Calculated properties

Cu2Se3Si in #8, Cm order with 50% unlike pairs | rSCAN (remark: doubtful: it includes the strain energy of another functional's geometry) | relative energy vs. Imm2 ordering: 95.30 meV/atom
intermetallic GdPd2Ga3 in #191 | PBEsol+SOC | total magnetic moment per atom: 1.16 Bohr magnetons per atom
intermetallic WMoRuNi in #25, +0.8% uniaxial strain along [010] | rSCAN | density of electronic states g(E) within roughly 0.2 eV on either side of the Fermi level: 0.935 states/eV per atom | average Fermi velocity: 3.585 10⁵ m/s
STe2Zn3 in #156, +1% uniaxial strain along [1-100], other dimensions held | HSE06 | calculated VBM–CBM gap: 1.18 eV
Bi2S2Se in #58 | HSE06 (remark: doubtful) | conduction-band effective mass: 0.18 m0
intermetallic TiCrAl6 in #123 | PBEsol | crystallographic density Dx: 3.666 g/cm3 | avg. NN distance rNN: 2.676 angstrom | unit cell dimension a: 3.785 angstrom | lattice parameter c: 8.276 angstrom | average distance from the Ti site to its 12 nearest neighbors: 2.794 angstrom
intermetallic Er6CrCoGa in #71 | PBE | atomic volume: 24.0 Å3/atom
Ti4Ru5Al in P4/mmm | PBEsol | density of electronic states g(E) within roughly 0.2 eV on either side of the Fermi level: 0.252 states/eV per atom
cesium thallium ruthenium chloride CsTlRuCl6 in #216 | PBEsol | calculated VBM–CBM gap: 0.00 eV
B7As3Sb4 in R3 | PET-MAD-S 1.6 (machine-learned potential) | formation enthalpy: 0.16 eV/atom
pseudobrookite-type magnesium dititanate, +1.6% biaxial strain in the (010) plane | PBEsol (remark: doubtful) | conduction-band effective mass: 1.62 m0
indium copper iron selenide InCuFe2Se4 in #121 | OFR2 | calculated VBM–CBM gap: 0.00 eV
Al6As3InSb4 in #160 | MACE-MPA-0 (machine-learned potential) | stiffness matrix element C44: 21.44 GPa | ν_VRH: 0.308 | empirically predicted hardness HV: 3.623 GPa | polycrystalline longitudinal elastic wave velocity vl: 4.523 km/s | transverse wave speed cT in a polycrystalline solid: 2.382 km/s | Debye temperature from elastic constants: 262.0 K
intermetallic Hf8V in #139 | MACE-MPA-0 (machine-learned potential) | lowest ω_opt(Γ) (< 0 if imaginary): -54.18 cm-1
MgMn2SeTe2 in #71 | r2SCAN (remark: not the ground state; without LO-TO splitting) | top zone-centre optical mode: 217 cm-1
Cu2GeHgSe2Te2 in #38, +3.6% uniaxial strain along [100] | PET-OMAD-S+D3(BJ) (machine-learned potential) | atomic volume: 24.6 Å3/atom
intermetallic UFeSn in #189 | r2SCAN (remark: doubtful) | density of electronic states g(E) within roughly 0.2 eV on either side of the Fermi level: 1.186 states/eV per atom | degree of spin polarisation around EF: 79.64 % | largest on-site spin moment: 2.727 Bohr magnetons
B2CrGaO6 in #148 | PBEsol | K0: 207 GPa
intermetallic FePdNi in #187 | MACE-MPA-0 (machine-learned potential) | formation enthalpy: 0.02 eV/atom
intermetallic LiYNiSn in #216 | HSE06 | calculated direct band gap: 1.122 eV
lanthanum palladium indium silicide La2Pd4In3Si in #115 | HISS | calculated VBM–CBM gap: 0.00 eV
C2Si2Y3 in #139 | PBEsol | lowest ω_opt(Γ) (< 0 if imaginary): 67.02 cm-1
high quartz (silica) | rSCAN | calculated VBM–CBM gap: 6.19 eV [observed: SiO2 (amorphous): band gap 8.9 eV (approximate)]
francium lithium mercury selenide FrLiHgSe2 in #119 | PET-MAD-S 1.6 (machine-learned potential) | stiffness matrix element C44: 14.32 GPa | ν_VRH: 0.251 | polycrystalline longitudinal elastic wave velocity vl: 2.622 km/s | transverse wave speed cT in a polycrystalline solid: 1.511 km/s | Debye temperature from elastic constants: 160.3 K
Ca2Ni2O5 in P4/mmm, +2.4% biaxial strain in the (110) plane | HSE06 | E(ε) − E(0): 11.98 meV/atom | mean biaxial stress (tension positive): 7.096 GPa
stibnite antimony trisulfide, -1.5% biaxial strain in the (100) plane | HSE06+D3(BJ) | calculated VBM–CBM gap: 1.82 eV [observed: unstrained Sb2S3 (Pnma): band gap 1.7 eV (0 K)]
ordered HgGe0.5Si0.5P2 in #82 | PBEsol | orientationally averaged effective hole mass (harmonic average): 0.136 m0
intermetallic La4Au3Zn in #25 | vdW-DF2 | density of electronic states g(E) within roughly 0.2 eV on either side of the Fermi level: 1.030 states/eV per atom
InBi2 in P6/mmm, -0.8% uniaxial strain along [1-100] | r2SCAN | density of electronic states g(E) within roughly 0.2 eV on either side of the Fermi level: 0.498 states/eV per atom
ordered BaGeAs0.5P1.5 in #5, +0.8% uniaxial strain along [001] | PBEsol | E(ε) − E(0): 0.384 meV/atom | uniaxial normal stress (compression negative): 0.578 GPa
carbon diselenide in #205, at 3 GPa | PBEsol (remark: doubtful: it includes the strain energy of another functional's geometry) | H − H(P42/mnm): -16.58 meV/atom
C12H12Cl4AuN2 in P-1 | HSE06+D3(BJ) (remark: doubtful: a missing or small moment may come from starting with too little spin, or none) | calculated VBM–CBM gap: 0.00 eV